- hexagonal Hf5Si3 in P6_3/mcm, #193, Mg-for-Hf substitution (MgHf) (15-fold site), 1/20 substitution: r²SCAN unit-cell parameter a 7.850 angstrom, c lattice constant 5.510 angstrom, mean dopant–neighbour distance over the 15 closest atoms 3.203 angstrom, volumetric strain based on volume per atom 0.166 %